| Compound | Case | Functional | Remark | Result |
|---|---|---|---|---|
| amorphous In-Ga mixed oxide with a molar In-to-Ga ratio of 1:2 | Ga atom (bonded to 4 O and 1 H; to 4 O without the defect; 1.97 Å from the defect) at an O vacancy holding two H (charge +2; as one H on metal and a hydroxyl; the missing O was bonded to 3 Ga; nearest metals Ga at 2.0 Å, Ga at 2.1 Å, Ga at 2.3 Å, Ga at 2.8 Å and Ga at 3.1 Å) | DFT (r2SCAN) | such values missed their lab check; a learned potential made the glass | ⁷¹Ga quadrupolar coupling constant C_Q 23.1 MHz; asymmetry parameter of the nuclear quadrupole interaction 0.85 |
| amorphous In-Ga-Zn oxide (In:Ga:Zn = 2:3:1) | Ga atom (bonded to 4 O; to 5 O without the defect; 3.42 Å from the defect) at an O vacancy (charge +2; the missing O was bonded to 1 In and 2 Ga; nearest metals Ga at 2.4 Å, In at 2.5 Å, Ga at 3.4 Å, In at 3.4 Å and Ga at 3.4 Å) | DFT (r2SCAN) | such values missed their lab check; a learned potential made the glass; includes a lasting rearrangement of the glass; the sign means little, as η is near 1 | ⁷¹Ga quadrupolar coupling constant C_Q -11.6 MHz; asymmetry parameter of the nuclear quadrupole interaction 0.90 |
| amorphous Ga-Zn oxide (Ga:Zn = 5:1) | Ga atom (bonded to 5 O at 1.89 to 2.10 Å), defect-free, quenched sample 7 | LAK on r2SCAN geometries | such values missed their lab check; a learned potential made the glass | ⁷¹Ga quadrupolar coupling constant C_Q -20.6 MHz |
| amorphous Ga-Zn mixed oxide with a molar Ga-to-Zn ratio of 2:1 | Ga atom (bonded to 4 O; 3.87 Å from the defect) at an O vacancy (charge 0; the missing O was bonded to 3 Ga; nearest metals Ga at 1.4 Å, Ga at 1.5 Å, Ga at 2.8 Å, Ga at 3.4 Å and Ga at 3.6 Å) | LAK on r2SCAN geometries | such values missed their lab check; a learned potential made the glass; includes a lasting rearrangement of the glass | ⁷¹Ga quadrupolar coupling constant C_Q 15.5 MHz |
| non-crystalline In–Ga–Zn oxide with [In]:[Ga]:[Zn] = 1:4:1 | Ga atom (bonded to 5 O; 3.86 Å from the defect) at an O vacancy holding one H (charge +1; as H on metal; the missing O was bonded to 3 Ga and 1 Zn; nearest metals Ga at 1.8 Å, Ga at 2.0 Å, Ga at 2.4 Å, Zn at 2.6 Å and Ga at 3.6 Å) | HSE06 on r2SCAN geometries | such values missed their lab check; a learned potential made the glass; the sign means little, as η is near 1 | ⁷¹Ga quadrupolar coupling constant C_Q 12.3 MHz |
| amorphous In-Ga mixed oxide with a molar In-to-Ga ratio of 1:5 | Ga atom (bonded to 4 O at 1.79 to 1.91 Å) (the higher in coupling of 2 such), pristine, quenched model 3 | LAK on r2SCAN geometries | such values missed their lab check; a learned potential made the glass | ⁷¹Ga quadrupolar coupling constant C_Q 18.1 MHz |
| amorphous In-Ga-Zn oxide (In:Ga:Zn = 3:2:1) | Ga atom (bonded to 4 O; 2.57 Å from the defect) at interstitial H (charge -1; as H on metal; nearest metals Zn at 1.8 Å, In at 1.9 Å, Ga at 2.6 Å, Ga at 3.0 Å and In at 3.0 Å) | HSE06 on r2SCAN geometries | such values missed their lab check; a learned potential made the glass; usually not the lowest form at this charge | ⁷¹Ga quadrupolar coupling constant C_Q -20.7 MHz |
| amorphous InGaZnO4 quenched at 3 K/ps | Ga atom (with a share of the trapped electrons; neighbours O at 1.88, 1.93 and 1.94 Å; nearest metal Zn at 2.40 Å; 1.53 Å from the defect) at an O vacancy with one H 3.6 Å away (charge -1; as H on metal; the missing O was bonded to 2 In and 1 Zn; the metals nearest to the vacant site are Zn at 1.4 Å, Ga at 1.5 Å, In at 2.4 Å, Zn at 2.9 Å and Zn at 3.5 Å) | DFT (r2SCAN) | such values missed their lab check; a learned potential made the glass; metals trap two of the electrons, and in HSE06 such forms are almost never as stable as charge +1 | ⁷¹Ga quadrupolar coupling constant C_Q -30.9 MHz; asymmetry parameter of the nuclear quadrupole interaction 0.44 |
| glassy Ga2O3 | Ga atom (bonded to 4 O; to 5 O without the defect; 1.73 Å from the defect) at an O vacancy (charge 0; the missing O was bonded to 3 Ga; nearest metals Ga at 1.6 Å, Ga at 1.7 Å, Ga at 1.8 Å, Ga at 3.2 Å and Ga at 3.4 Å) | LAK on r2SCAN geometries | such values missed their lab check; a learned potential made the glass | ⁷¹Ga quadrupolar coupling constant C_Q 13.1 MHz |
| amorphous Ga-Zn mixed oxide with a molar Ga-to-Zn ratio of 1:5 | Ga atom (bonded to 5 O; 3.97 Å from the defect) at interstitial H (charge +1; as a hydroxyl; nearest metals Zn at 2.4 Å, Ga at 2.5 Å, Zn at 2.6 Å, Zn at 2.6 Å and Zn at 2.8 Å) | DFT (r2SCAN) | such values missed their lab check; a learned potential made the glass; includes a lasting rearrangement of the glass; the sign means little, as η is near 1 | ⁷¹Ga quadrupolar coupling constant C_Q 7.8 MHz; asymmetry parameter of the nuclear quadrupole interaction 0.99 |
| amorphous Ga-Zn oxide (Ga:Zn = 1:1) | Ga atom (bonded to 4 O; 3.57 Å from the defect) at an O vacancy holding one H (charge -1; as H on metal; the missing O was bonded to 2 Ga and 1 Zn; nearest metals Ga at 1.4 Å, Ga at 2.0 Å, Zn at 2.0 Å, Ga at 3.3 Å and Ga at 3.5 Å) | HSE06 on r2SCAN geometries | such values missed their lab check; a learned potential made the glass; metals trap two of the electrons; includes a lasting rearrangement of the glass | ⁷¹Ga quadrupolar coupling constant C_Q -9.7 MHz |
| non-crystalline In–Ga–Zn oxide with [In]:[Ga]:[Zn] = 1:2:1 | Ga atom (bonded to 4 O; 2.52 Å from the defect) at interstitial H (charge -1; as a hydroxyl; nearest metals Zn at 2.5 Å, Ga at 2.5 Å, Ga at 2.6 Å, Zn at 2.9 Å and Ga at 3.1 Å) | DFT (r2SCAN) | such values missed their lab check; a learned potential made the glass; it may ionize in a larger cell; metals trap two of the electrons, and in HSE06 such forms are almost never as stable as charge +1; includes a lasting rearrangement of the glass | ⁷¹Ga quadrupolar coupling constant C_Q 8.7 MHz; asymmetry parameter of the nuclear quadrupole interaction 0.47 |
| amorphous In-Ga mixed oxide with a molar In-to-Ga ratio of 2:1 | Ga atom (neighbours O at 1.90, 1.95, 1.97, 2.00, 2.14 and 2.22 Å; nearest metal Ga at 2.89 Å; 2.63 Å from the defect) at interstitial H (charge +1; as a hydroxyl; nearest metals In at 2.6 Å, Ga at 2.6 Å, In at 2.7 Å, In at 2.8 Å and In at 3.5 Å) | LAK on r2SCAN geometries | such values missed their lab check; a learned potential made the glass | ⁷¹Ga quadrupolar coupling constant C_Q 27.5 MHz; asymmetry parameter of the nuclear quadrupole interaction 0.13 |